DFT results

| formula | space group | functional | result |
|---|---|---|---|
| NbIrSi | F-43m, #216 | r2SCAN | calculated minimum direct band gap 1.256 eV |
| La2Co2GeSi | P4mm, #99 | N12 | calculated band gap 0.00 eV |